Calculated properties

formula & symmetry & case & theory & remark & result \\
\hline
monoclinic ordered MoReS₂.₅Te₁.₅ & Pm & neutral Te monovacancy (VTe) (site 1 of 3), 48-atom cell & HSE06 & doubtful: the cells may differ in a second way, such as a distortion that only some of them made, so their differences needn't come from the stated change & density of states within about 0.4 eV of the Fermi level 0.201 states/eV per atom \\
T′-La₂CuO₄ & - & substitutional As impurity at the O site (AsO) (6-fold site), 1 in 20 & r2SCAN+D3(BJ)-ATM & - & density of states within about 0.4 eV of the Fermi level 0.152 states/eV per atom \\
tetragonal intermetallic V₂CoGa & P4/mmm & neutral Co antisite on the Ga site (Co_Ga), 32-atom cell, from the pure elements & HSE06 & doubtful: it includes the strain energy of another functional's geometry & defect formation energy 0.93 eV \\
tetragonal intermetallic Ti₅Zn₄Al & P4/mmm & (110) surface, 7.9 Å film & HSE06 & doubtful & work function 3.81 eV \\
Mg2MnCl6 & C2/m & sheet, 2 layers & r²SCAN & - & mean electron mass 1.57 electron masses \\
cubic intermetallic Cu₇Zn & Fm3̄m & neutral Zn monovacancy (VZn), 32-atom cell & optB86b-vdW & - & density of states within about 0.4 eV of the Fermi level 0.306 states/eV per atom \\
monoclinic lanthanum silver gold silicide La₄AgAuSi₄ & Cm & - & r²SCAN & - & density 6.625 g/cm³; mean distance to the nearest neighbour 2.749 Å; lattice constant a 11.28 Å; lattice constant b 4.431 Å; lattice constant c 11.11 Å; β of the conventional cell 118.6 ° \\
tetragonal intermetallic MgZr₂Pt₂ & P4/mbm & neutral Mg monovacancy (VMg), 30-atom cell, from the pure elements & r²SCAN & - & defect formation energy 2.17 eV \\
rhombohedral calcium cobalt manganese oxide Ca₃CoMnO₆ & R3̄c & - & r²SCAN & - & reflectance at 589 nm 19.82 %; refractive index at 589 nm 2.583; extinction coefficient at 589 nm 0.222; refractive index at 193 nm 1.917; extinction coefficient at 193 nm 0.975 \\
hexagonal lanthanum nickel germanide La₂Ni₃Ge & P6̄m2 & (112̄0) surface, 8.2 Å film & r2SCAN+rVV10 & - & density of states within about 0.2 eV of the Fermi level 0.939 states/eV per atom \\
TiNiAl5 & P4/mmm & - & EAM (force field) & doubtful: it relaxed to a cell whose proportions differ from the given one's by over 8% & volume 17.3 Å³ per atom \\
Sc12In3Sn & P4/mmm & - & r²SCAN & - & lattice constant a 4.523 Å; lattice constant c 18.07 Å \\
orthorhombic zinc vanadium oxide ZnVO₃ & Pnma & (001) surface, 5.0 Å film & PBEsol & - & net moment 0.20 μB per atom \\
GaAl6P3As4 & P-1 & - & rSCAN & - & density of states within about 0.4 eV of the Fermi level 0.332 states/eV per atom \\
orthorhombic lead mercury zinc telluride PbHgZn₂Te₄ & Pmm2 & - & r²SCAN & - & lattice constant a 4.496 Å; lattice constant b 9.128 Å; lattice constant c 6.722 Å \\
orthorhombic intermetallic Ni₅CuAu₃ & Imm2 & - & PBEsol & - & net moment 0.21 μB per atom \\
AuInSb & P3m1 & (11-20) surface, 10.1 Å film & r²SCAN & - & calculated band gap 0.00 eV \\
tetragonal intermetallic CaMg₆Y & P4/mmm & - & WC & - & density of states within about 0.4 eV of the Fermi level 0.759 states/eV per atom \\
monoclinic potassium niobium oxide KNbO₃ & Pm & substitutional As impurity at the Nb site (AsNb), 1 in 8 & PBEsol & doubtful: the cells may differ in a second way, such as a distortion that only some of them made, so their differences needn't come from the stated change & lattice constant a 4.056 Å; lattice constant b 3.934 Å; lattice constant c 3.934 Å \\
cubic intermetallic PdIn & Pm3̄m & - & HISS & - & density of states within about 0.4 eV of the Fermi level 0.258 states/eV per atom \\
intermetallic LaIrSn₃ & - & (100)-oriented film, about 10 Å thick (on the ordered crystal's own axes), with Ge for the outermost Sn & r²SCAN & - & work function 4.05 eV \\
orthorhombic CdSnO₃ & - & (001) surface, 11.0 Å film & PBEsol & - & electron affinity 5.92 eV \\
tetragonal intermetallic Mg₄FeRh₅ & P4/mmm & (101) surface, 12.0 Å film & PBEsol & doubtful & spin polarisation near the Fermi level 8.17 % \\
monoclinic Hf₄SnSe₉Te & Cm & neutral Hf monovacancy (VHf) (site 3 of 4), 30-atom cell, from the pure elements & r2SCAN+rVV10 & doubtful: it includes the strain energy of another functional's geometry & defect formation energy 6.63 eV \\
rhombohedral palladium telluride Pd₂Te₃ & R3̄c & substitutional I impurity at the Te site (ITe), 1 in 18 & optB88-vdW & doubtful: it includes the strain energy of another functional's geometry & substitution energy -0.18 eV \\
orthorhombic intermetallic Nb₅Co₄Ru₂Pt & Imm2 & - & LDA & - & density of states within about 0.4 eV of the Fermi level 0.990 states/eV per atom \\
K2BaTa3O9 & P-3m1 & neutral K vacancy, 30-atom cell, from the pure elements & r²SCAN & - & defect formation energy 1.82 eV \\
Mg3Zr & P63/mmc & neutral Zr vacancy, 24-atom cell & BEEF-vdW & - & density of states within about 0.4 eV of the Fermi level 0.741 states/eV per atom \\
NiBF5 & C2/c & - & HSE06 & not the ground state & calculated widest gap near the Fermi level 5.479 eV; calculated gap between filled and empty levels 5.479 eV; largest spin moment on one atom 1.800 μB \\
orthorhombic intermetallic Hf₅IrGa₂ & Fmmm & neutral Ir antisite on the Ga site (IrGa), 32-atom cell, from the pure elements & HSE06 & doubtful: it includes the strain energy of another functional's geometry & defect formation energy -1.15 eV \\
cubic intermetallic MgRhNiIn & F4̄3m & - & PET-OMat-S (machine-learned potential) & - & shear modulus (Hill average) 36.03 GPa; Young's modulus (Hill average) 98.38 GPa; elastic constant C11 135.7 GPa; elastic constant C12 114.9 GPa; elastic constant C44 77.05 GPa; Poisson's ratio (Hill average) 0.365 \\
Pd3Se & Cmcm & - & TM & - & density of states within about 0.2 eV of the Fermi level 0.395 states/eV per atom \\